DFT results

According to RPBE, a regular Si-O bond near the interface of orthorhombic Hf0.5Zr0.5O2(100) on amorphous SiO2 (0.6 Å into the amorphous SiO2 from interface 1, total charge 0, reaction: among the atoms of Si-O + NH3, a step that breaks Hf-O, Hf-O and N-H and forms Hf-O and O-H) (remark: one path at one site in one model; a more direct path may be much lower; not checked against measurements) has a saddle-point energy relative to the neutral site and NH3 at infinite separation of 1.87 eV.
At the r2SCAN level, an O vacancy near the interface of SiO2 on Si0.75Ge0.25(001) at the in-plane lattice constant of Si (2.0 Å into the amorphous SiO2 from interface 1, total charge 0, reaction: Si-Si + NH3 → Si-NH2 + H-Si) (remark: one path at one site in one model; an end point may not be fully relaxed; may include a change elsewhere in the stack; more than one step, with one saddle converged; not checked against measurements) shows a saddle-point energy relative to the neutral site and NH3 at infinite separation of 0.86 eV.